Calculated properties

Task: estimate the r2SCAN+rVV10 result for ZrCl (R-3m).
Answer: mean Fermi velocity 2.276 10⁵ m/s

Q: What does DFT (r2SCAN) give for tetragonal tin antimonide (SnSb) (No. 123) (-0.75% uniaxial strain along [110]) (remark: doubtful)?
A: The mean Fermi velocity is 12.09 10⁵ m/s.

Task: estimate the DFT (PBEsol) result for tetragonal ZnPdMg2 (No. 123) (-3% uniaxial strain along [110], other dimensions held) (remark: doubtful).
Answer: mean Fermi velocity 9.380 10⁵ m/s and energy relative to the unstrained cell 8.241 meV/atom

Task: estimate the revPBE result for cubic FeCo (No. 221) (at 6 GPa) (remark: doubtful).
Answer: mean Fermi velocity 3.558 10⁵ m/s